WC run on V₅RuGe₂ in P4̄m2, #115, -2.4% uniaxial deformation along [100], cell otherwise fixed finished: density of states within about 0.2 eV of the Fermi level = 0.548 states/eV per atom
rVV10 run on Hf₆CoSe₂ in P6̄2m, #189 finished: density of states within about 0.2 eV of the Fermi level = 0.566 states/eV per atom, shear modulus (Hill average) = 67.60 GPa, Young's modulus (Hill average) = 172.4 GPa, elastic constant C11 = 204.3 GPa, elastic constant C12 = 84.45 GPa, elastic constant C13 = 91.20 GPa